Simulation summary

monoclinic Ba2Pd2As (barium palladium arsenide) (C2/m) was studied in r2SCAN+rVV10, where its lightness in the CIE L*a*b* color space equals 70, its colour parameter a* equals -2, its colour coordinate b* equals 1 and its CIELAB chroma equals 2.
orthorhombic Mo3Cr intermetallic (Cmmm) was studied in r²SCAN, where its lightness in the CIE L*a*b* color space equals 81, its colour parameter a* equals 1, its colour coordinate b* equals 0.00 and its CIELAB chroma equals 1.
Within r²SCAN, orthorhombic ScZr5Rh6 intermetallic (Cmmm) is found to have a lightness in the CIE L*a*b* color space of 69, a colour parameter a* of 8, a colour coordinate b* of 7 and a CIELAB chroma of 10.
tetragonal Ti2Pd9Au intermetallic (P4/mmm) was studied in r²SCAN, where its lightness in the CIE L*a*b* color space equals 84, its colour parameter a* equals 1, its colour coordinate b* equals 1 and its CIELAB chroma equals 1.
Within r²SCAN, orthorhombic Y2Rh4IrB4 (yttrium rhodium iridium boride) (Fmmm) is found to have a lightness in the CIE L*a*b* color space of 77, a colour parameter a* of -1, a colour coordinate b* of 6 and a CIELAB chroma of 6.
tetragonal ordered CaIrGe0.5Si0.5 (P4mm) was studied in r²SCAN, where its lightness in the CIE L*a*b* color space equals 74, its colour parameter a* equals 0.00, its colour coordinate b* equals 9 and its CIELAB chroma equals 9.
Within r²SCAN, orthorhombic Ag4S4Sb (Cmcm) is found to have a lightness in the CIE L*a*b* color space of 58, a colour parameter a* of 0.00, a colour coordinate b* of -5 and a CIELAB chroma of 5.
tetragonal AgAl4 intermetallic (I4/m) was studied in r²SCAN, where its lightness in the CIE L*a*b* color space equals 90, its colour parameter a* equals 0.00, its colour coordinate b* equals -3 and its CIELAB chroma equals 3.
hexagonal V2RhC (vanadium rhodium carbide) (P63/mmc) was studied in r²SCAN, where its lightness in the CIE L*a*b* color space equals 86, its colour parameter a* equals -1, its colour coordinate b* equals 6 and its CIELAB chroma equals 6.
Within r²SCAN, tetragonal AsGe3La2Ni4 (P4mm) is found to have a lightness in the CIE L*a*b* color space of 72, a colour parameter a* of 2, a colour coordinate b* of 5 and a CIELAB chroma of 6.
BaCo6As4 (I4/mmm) was studied in r²SCAN, where its lightness in the CIE L*a*b* color space equals 74, its colour parameter a* equals 3, its colour coordinate b* equals 7 and its CIELAB chroma equals 8.
Within r²SCAN, ZrRh2Pd (P4/mmm) is found to have a lightness in the CIE L*a*b* color space of 78, a colour parameter a* of -5, a colour coordinate b* of -5 and a CIELAB chroma of 7.
Within r²SCAN, monoclinic Ba2BiCu2S5 (barium bismuth copper sulfide) (C2/m) is found to have a lightness in the CIE L*a*b* color space of 53, a colour parameter a* of -2, a colour coordinate b* of -9 and a CIELAB chroma of 9.
CaAgAuZn2 (Imm2) was studied in r²SCAN, where its lightness in the CIE L*a*b* color space equals 90, its colour parameter a* equals 2, its colour coordinate b* equals 3 and its CIELAB chroma equals 3.
TbPdTl (P-62m) was studied in r²SCAN, where its lightness in the CIE L*a*b* color space equals 77, its colour parameter a* equals -2, its colour coordinate b* equals 6 and its CIELAB chroma equals 6.
orthorhombic Ca2Ni2Ga intermetallic (Immm) was studied in r²SCAN, where its lightness in the CIE L*a*b* color space equals 79, its colour parameter a* equals -3, its colour coordinate b* equals 8 and its CIELAB chroma equals 8.